Computed values

Crystal; System; Method; Remark; Length of the hop over the barrier [Å]; Largest net move of an atom of the glass in the hop over the barrier [Å]; Barrier of that single hop from its shallower side (at coarser settings) [eV]; Barrier of that single hop from its deeper side (at coarser settings) [eV]
Na₂Si₂O₅ with an amorphous structure; one H2 molecule, at one cell's bottleneck, in a ring of 2 Na, 3 Si and 5 O atoms, centred 2 Å from the nearest atom of the undisturbed glass, closest contact H to O 2.15 Å; r2SCAN+rVV10; "a learned potential made the glass; a lower path may be missing"; 2.1; 0.5; 0.08; 0.18